DFT results

α-cristobalite SiO2(101) with 4.9 single silanols per nm², Al atom (in C4H10AlO3; bonded to O and C, and to 2 O of the surface) of the adsorbed product of the step O-AlEt2* + O3 → O-AlEt(OOOEt)* (earlier: AlEt3 monomer binds at O-H and loses Et as C2H6), coverage 0.61 per nm²
functional: r2SCAN ΔSCF on r2SCAN+rVV10 geometries
remark: its lab check passed, but had no case like this; its calibration, in a metal, may not carry over; the product may have lower forms
Al 2p3/2 core ionization energy (relative to the vacuum level of the surface with no adsorbate, calibrated using one experimental peak): 79.43 eV

otherwise H-covered Si(110), reaction I* + H* → HI(g) (recombinative desorption) at two top atoms that face each other across a trough (Si-I and Ge-H), 1.25 nm² cell
functional: r2SCAN+rVV10
remark: this method missed its lab check on barriers; no saddle was found
forward activation energy: 2.89 eV

monolayer phosphorene (free-standing) containing Ni_P
functional: r2SCAN+rVV10
favoured charge state q for EF in the middle of the gap: 0.00 e

diffusion of the pair of substitutional Si and a vacancy on Al sites along the Σ3 (112)[1-10] symmetric tilt grain boundary in L12 Al3Sc
functional: RPBE
remark: not checked against measurements
defect formation energy at the boundary minus that of the same defect in bulk Al3Sc: -0.77 eV

solution-phase reaction [Ge(C2O4)(OH)3(H2O)]⁻ + C2H2O4 ⇌ [Ge(C2O4)2(OH)(H2O)]⁻ + 2 H2O in water, ligand, in any protonation state: oxalate
functional: LC-ωPBE-D3(BJ)/SMD//B3LYP-D4 with no outer waters
remark: not checked against measurements, and ωB97M-V/SMD's mean absolute error on binding constants is 9.3 log units
log K at 25 °C: 9.9

bond scission of adsorbed CH3CH2CH2CH2 that gives CH3CH2CHCH2* and H* on iridium (100)
functional: RPBE//rev-vdW-DF2
energy barrier for the surface reaction from the adsorbed initial state: 0.31 eV

HfZrO4 (Pc), C on O's site next to Mg on Hf's site, polar orthorhombic phase, Hf and Zr in alternate (001) planes, charge -1, spin 1/2, on the O site with 2 Hf and 1 Zr at a mean 2.11 Å, about C1 symmetry, nucleus: O with 1 C at 1.40 Å, 1 Mg at 2.01 Å and 1 Zr at 2.14 Å, 1.4 Å from the atom with the most spin
functional: HSE
¹⁷O principal hyperfine coupling constant (smallest in magnitude): 4.11 MHz
¹⁷O principal hyperfine coupling constant (middle by magnitude): 6.38 MHz
oxygen-17 hyperfine interaction tensor eigenvalue farthest from zero: -56.3 MHz
core-polarization contribution to the ¹⁷O isotropic hyperfine coupling constant: 16.2 MHz

beta-Ga2O3, Tc on Ga's site, charge +2, spin 1, on the Ga site with 6 O at a mean 2.00 Å, about C1 symmetry, nucleus: Ga with 4 O at 1.81 to 1.93 Å, 3.4 Å from the atom with the most spin
functional: HSE
remark: the isotropic part lacks core polarization
Fermi contact term for ⁶⁹Ga: 25.1 MHz
Ga-69 dipolar hyperfine constant A_dip (A∥ = A_iso + 2A_dip): 2.16 MHz